First-principles data

DD-PBE0 on HSE06 geometries run on wurtzite GaN (P63mc), Mn on Ga's site next to a vacancy of N, charge -1, spin 2, about C1 symmetry, nucleus: Ga with 3 N at 1.95 to 1.98 Å, 2.83 Å from the atom with the most spin (remark: may be spin-contaminated; the isotropic part lacks core polarization) finished: isotropic ⁶⁹Ga hyperfine coupling a = -59.9 MHz, axial ⁶⁹Ga hyperfine coupling b (A∥ = a + 2b) = -2.83 MHz